Task: estimate the SOGGA result for GaNiPtHf (F-43m, #216).
Answer: N(E) within ~0.2 eV of EF 0.612 states/eV per atom and mean Fermi speed 4.286 10⁵ m/s

Task: estimate the r²SCAN+rVV10 result for SiSbTe₃ (P2₁/m, #11).
Answer: volumetric mass density 5.989 g/cm3, average distance from each atom to its closest neighbor 2.797 angstrom, lattice parameter along the a axis 7.115 angstrom, cell length b 4.023 angstrom, unit-cell edge length c 10.32 angstrom and cell angle beta (conventional cell) 90.17 degrees

Task: estimate the DFT (PBEsol) result for WSnO4 (Cmmm).
Answer: N(E) within ~0.4 eV of EF 0.484 states/eV per atom, Voigt–Reuss–Hill shear modulus 86.64 GPa, VRH Young's modulus 206.3 GPa, highest phonon frequency at q = 0 for the cell used in the calculation 660.5 cm^-1, VRH Poisson's ratio 0.191 and longitudinal sound speed in the polycrystalline material 5.166 km s⁻¹

Q: What does PET-OMAD-S (machine-learned potential) give for Al4PAs3 (R3m)?
A: The cell volume per atom is 22.3 A^3/atom.

Q: What does DFT (PBEsol) give for ZnAgAsO₄ (I-4, #82)?
A: The cell volume per atom is 14.6 A^3/atom.

Task: estimate the DFT (r2SCAN) result for Ni₈V₃Nb (Immm, #71).
Answer: E_form -0.19 eV atom⁻¹

Task: estimate the DFT-LDA result for ordered Al₀.₇₅In₀.₂₅Se (Pm-3m, #221) (ε = +1.6% along [110], all other strain components zero).
Answer: N(E) within ~0.2 eV of EF 0.504 states/eV per atom

Task: estimate the SevenNet-l3i5 (machine-learned potential) result for SnZnHf₄O₂ (P-6m2, #187) (remark: without LO-TO splitting).
Answer: highest optical phonon frequency at Γ 450 cm^-1

Q: What does BEEF-vdW give for Na2TlPO4 (I-42m)?
A: The cell volume per atom is 15.3 A^3/atom.

Task: estimate the hybrid DFT (HSE06) result for ScZrY₂P₂ (Immm, #71) ((001) biaxial strain, ε = -1.6%) (remark: without LO-TO splitting).
Answer: highest optical phonon frequency at Γ 276 cm^-1

Q: What does SevenNet-l3i5 (machine-learned potential) give for PdAuSb2 (P-3m1)?
A: The E_form is -0.25 eV atom⁻¹.

Q: What does DFT (r2SCAN) give for ordered CaCuSb₀.₅As₀.₅ (Imma, #74)?
A: The calculated band gap is 0.00 eV.